Calculated properties

With r²SCAN, we obtain for an added Nb atom in a-Zr$_{41}$Si$_{11}$N$_{48}$ (relaxed from the largest voids, mean over sites) (remark: this method missed its lab check; a learned potential made the glass; some hops end in hardly any well; the glass settled further at some sites; single hops understate the barrier to diffusion) an energy barrier of the most facile single hop of 1.17 eV.

Calculations on an O atom (bonded to 2 Si at 1.59 to 1.74 Å with an angle of 128°; 2.2 Å from the defect's centre; 4.0 Å into the amorphous SiO2 from the interface) at interstitial H (charge -1; 3.5 Å into the amorphous SiO2 from the interface) in a stack of nitrided 4H-SiC(11-20)/SiO$_2$ stack with r²SCAN ΔSCF on HSE06 geometries (remark: atoms' shifts narrowly missed their lab check; one small model of the interface) yield an O 1s core-level shift (CLS) referenced to the same atom in the defect-free cell of -2.42 eV.

With r²SCAN+rVV10//rev-vdW-DF2, we obtain for the reaction Ti(C6H6)* → Ti(cyclo[CCHCHCHCHCH])* + H* on Si/Ti-terminated Ti5Si3(0001) (remark: the same calculation in rev-vdW-DF2 missed its lab check; run without spin, with rev-vdW-DF2's change with spin added; the program warned about an electronic state) an intrinsic activation energy of the surface step, from the adsorbed reactant of 0.82 eV.

Calculations on an O atom (bonded to 1 In and 3 Ga; 2.81 Å from the defect) at an O vacancy with one H 2.2 Å away (charge -1; as H on metal; the missing O was bonded to 3 Ga; the metals nearest to the vacant site are Ga at 1.5 Å, Ga at 1.6 Å, Ga at 2.2 Å, In at 3.2 Å and Ga at 3.4 Å) in amorphous In-Ga-O with In:Ga = 1:5 with r²SCAN (remark: not checked against measurements; a learned potential made the glass; metals trap two of the electrons, and in HSE06 such forms are almost never as stable as charge +1; without the cell's charged background, about 0.2 eV higher per unit of positive charge; with the core hole its sign may differ) yield a ΔE$_B$(O 1s, initial state) with respect to the pristine-film O average of 0.09 eV and a change in the atom's initial-state O 1s binding energy on introducing the defect of -0.09 eV.

With rev-vdW-DF2, we obtain for the band of the bend of OH bonded to two Al (the 3rd highest in wavenumber of 3 such; 2 modes per cell) at the reacting site after the step O-H* + SiPh(OMe)3 → O-SiPh(OMe)2* + MeOH on hydroxylated α-Al$_2$O$_3$(0001) surface with 15.3 bridging OH groups per nm² (1.4 nm² cell) (remark: such values missed their lab check in r2SCAN+rVV10; the product may have lower forms) an intensity-weighted mean harmonic frequency of 843 cm^-1.

With BEEF-vdW on rev-vdW-DF2 geometries, we obtain for an ordered monolayer of the carboxylic acid C7H5F9O2 (R-COOH → RCOO* + ½ H2, R = 1H,1H,2H,2H-perfluorohexyl) on bare W(110) (2.36 molecules per nm², 1 per cell) (remark: this kind of calculation missed its lab check; such changes were mostly too negative; a carboxylate has bent over, and binds through its carbon too) a ΔΦ of 0.35 eV.

Calculations on AlI$_4$ on aluminum-terminated D0₂₃-structured ZrAl$_3$(110) with r²SCAN+rVV10//rev-vdW-DF2 (remark: the same calculation in rev-vdW-DF2 missed its lab check; some starts fell apart, so it may be short-lived) yield a formation energy referenced to solid Al and gas-phase HI and H$_2$ of -6.17 eV.

Calculations on Zn$_{\mathrm{Ga}}$–Li$_{\mathrm{Ga}}$ in wurtzite gallium nitride in P6$_3$mc (charge -1, spin 1, about Cs symmetry, nucleus: N with 2 Ga at 1.92 Å, 1 Zn at 2.00 Å and 1 Li at 2.19 Å, 3.56 Å from the atom with the most spin) with r²SCAN on HSE06 geometries (remark: in a test radical the isotropic part was over 25% off the all-electron value) yield an isotropic ¹⁴N hfcc of 23.8 MHz and a dipolar hyperfine coupling T of ¹⁴N (A∥ = A$_{iso}$ + 2T) of 16.1 MHz.

Calculations on the Ni$_{\mathrm{Nb}}$ defect in niobium trialuminide in I4/mmm with RPBE on r²SCAN geometries (remark: not checked against measurements) yield a defect formation energy of dissolved Ni, chemical potentials fixed by bulk Ni and bulk Nb of 1.26 eV.

With PBEsol on r²SCAN geometries, we obtain for Ge migration by the vacancy mechanism in MoN in Pnma (on Mo's site, paired with a vacancy of Mo, axes b < c < a) (remark: not checked against measurements; the perfect host can distort, which makes this less sure; a structure wasn't relaxed in its final electronic state) a solute–vacancy binding enthalpy at 0 K (positive when the pair is bound) of 0.77 eV.

With rev-vdW-DF2, we obtain for a bilayer of GaSe-type GaInS2 (S-Ga-In-S from the bottom) on SnSe2 in AbC AbbA stacking (sites lettered from the bottom, anions in capitals, strained to a common lattice) (remark: not checked against measurements) an out-of-plane potential difference (top minus bottom, in vacuum) of -247.3 mV, a frequency of the shearing vibration between rigid layers of 16.3 cm^-1 and an interlayer breathing frequency ω$_{LB}$ in the rigid-layer model of 26.6 cm^-1.

Calculations on AlN:As (P63mc, [As] = 1.3×10²¹ cm⁻³, 2.78% of N sites) (periodic array of neutral dopants, at the undoped r2SCAN lattice, no spin-orbit coupling) with LAK on r²SCAN geometries (remark: not checked against measurements) yield a CB velocity ratio (doped/undoped, corrected for zone folding, at the E$_F$ expected for 1 e⁻ per dopant) of 0.94, a fraction of spectral weight remaining in the unfolded conduction band at the one-electron-per-dopant filling level of 67 %, a relative As weight in conduction-band states at the one-electron-per-dopant filling level of 1.0 % and a pre-doping CB weight on the replaced atom at E$_F$ for 1 e⁻ per dopant of 0.9 %.